- Ba₂AgO₃ (space group Immm): vdW-DF-cx density of states within about 0.2 eV of the Fermi level 0.108 states/eV per atom
- AuNi2Zn (space group I-4m2): HSE06 hybrid DFT density of states within about 0.2 eV of the Fermi level 0.450 states/eV per atom, mean Fermi velocity 5.487 10⁵ m/s